The initial uptake of bis(cyclopentadienyl)ruthenium with no inhibitor on bare Ru(0001) versus amorphous Si2N2O with 1.7 NH2, 3.4 OH and 3.4 NH per nm² (precursor pressure of 10 Pa) was studied in transition-state theory on r²SCAN+rVV10 (no better than guessing on published processes) (remark: this method missed its lab check on sticking probabilities; first steps on ideal surfaces, not a film's selectivity; one patch of a glass that a learned potential made; the slab has a lower form; this approach missed its lab check on selectivity; uptake on Ru(0001) may be too high), where its log10 of the uptake rate on Ru(0001) over that on Si2N2O (250 °C) equals 21.0 and its log10 of the uptake rate on Ru(0001) over that on Si2N2O (350 °C) equals 17.4.